* am-InGaZnO4, O atom (neighbours Ga at 1.84 Å (which has 4 O), Ga at 1.95 Å (5 O), In at 2.12 Å (6 O)), lower-energy rearrangement of defect-free quenched sample 7, with a broadening of 1 eV, photon energies calibrated to the peak measured for ZnO: r²SCAN with half a core hole (remark: such values missed their lab check; a learned potential made the glass) onset of the O K-edge absorption (where the cross-section reaches 0.25 Mb) 532.05 eV, centroid of the O K-edge absorption (over 528 to 548 eV) 539.16 eV, peak energy of the O K-edge absorption (1st of 3 peaks) 534.4 eV, peak energy of the O K-edge absorption (2nd of 3 peaks) 537.2 eV, peak energy of the O K-edge absorption (3rd of 3 peaks) 541.5 eV
* BPSG (Si28B6P4O75 model, Si:B:P = 14:3:2), one Cl2 molecule, one cell's bottleneck, ring composition 6 Si, 1 B, 1 P, 8 O, center 1.83 Å from the nearest unperturbed host atom, shortest guest–host distance 2.69 Å (Cl–O): r²SCAN+rVV10 (remark: the glass is a bond-switching model; a lower path may be missing) length of the hop over the barrier 3.3 Å, largest net move of an atom of the glass in the hop over the barrier 1.1 Å, barrier of that single hop from its shallower side (at coarser settings) 0.18 eV, barrier of that single hop from its deeper side (at coarser settings) 1.75 eV